Calculated properties

Task: estimate the DFT (PBEsol) result for substitutional Ge on the Al site (11-fold site) in δ-Al3Pd2 (sublattice concentration 1/27).
Answer: substitution energy 0.73 eV

Task: estimate the PET-OMat-S (machine-learned potential) result for a neutral Mo-site vacancy in Co3Mo in No. 139 (32-atom supercell, Mo-rich conditions).
Answer: formation enthalpy 2.75 eV